Calculated properties

Nb5Ru3 [Cmmm]; TPSS; calculated band gap: 0.00 eV
FeCoNi3 [Cmcm], (001) surface, 6.9 Å film; HISS; calculated band gap: 0.00 eV